Task: estimate the DFT-PBEsol result for a sheet of PtSSe (remark: doubtful).
Answer: valence band maximum below the vacuum level 6.33 eV

Task: estimate the WC result for a sheet of Ge2SSe (in-plane ε_xx = ε_yy = +4%).
Answer: valence band maximum below the vacuum level 5.10 eV

Task: estimate the HSE06@PBE result for a sheet of Al5InTe3Se3 (+2% biaxial strain in its plane) (remark: doubtful).
Answer: valence band maximum below the vacuum level 5.68 eV

Q: What does hybrid DFT (HSE06) give for a sheet of WMoSe4?
A: The valence band maximum below the vacuum level is 5.43 eV.

Q: What does DFT-PBEsol give for a sheet of ZnAl2S4?
A: The valence band maximum below the vacuum level is 5.07 eV.

Task: estimate the HSE06@PBE result for a sheet of MoS2 (+1.6% uniaxial strain in its plane, at right angles to a shortest lattice vector).
Answer: valence band maximum below the vacuum level 6.11 eV

Q: What does DFT-PBEsol give for a sheet of germanium(II) selenide (in-plane ε_xx = ε_yy = +1.5%)?
A: The valence band maximum below the vacuum level is 4.52 eV.

Task: estimate the HSE06@PBE result for a sheet of BiInSe3 (+3.6% in-plane uniaxial strain perpendicular to the shortest lattice vector).
Answer: valence band maximum below the vacuum level 6.14 eV